Pt5Rh6Ta(010) [Cmmm, orthorhombic], 5.8 Å film by mBEEF -> electronic DOS in a window of about ±0.2 eV centered on the Fermi energy 1.373 states/eV per atom
Ni2Pt7, thin film exposing the (11-20) face, about 7 Å thick ({211} on the underlying cubic axes), with Ir for the outermost Pt by HSEsol -> electronic DOS in a window of about ±0.2 eV centered on the Fermi energy 0.486 states/eV per atom, degree of spin polarisation around EF 3.38 %, highest spin magnetic moment among all atomic sites 1.417 μB
Ni2VGe(010) [P21/m, monoclinic], 7.6 Å film by HSE06 hybrid DFT -> electronic DOS in a window of about ±0.2 eV centered on the Fermi energy 0.405 states/eV per atom
Cr2YbSi2(100) [I4/mmm, tetragonal], 7.4 Å film by GGA-PBEsol (remark: doubtful) -> electronic DOS in a window of about ±0.2 eV centered on the Fermi energy 1.598 states/eV per atom, degree of spin polarisation around EF -16.06 %, highest spin magnetic moment among all atomic sites 1.853 μB